Within r2SCAN, Ti$_3$SiB$_5$ (Cmcm) is found to have a compression modulus of 233 GPa. Within r2SCAN, Ag$_7$Cu$_8$Al$_{16}$S$_{32}$Br (Cmm2) is found to have a volume per atom of 20 Å³ per atom. Within r2SCAN, interstitial H in La3GaN (Pm-3m) is found to have a binding energy (BE) of one additional H atom of 0.33 eV, a volume change on inserting one H atom of -1.5 Å³ and a Δμ$_{tot}$ of the cell upon incorporation of a single H atom of 0.00 μB. Within r2SCAN, Bi$_4$ZnW$_3$O$_{16}$ (Ccc2) is found to have a volume per atom of 14 Å³ per atom.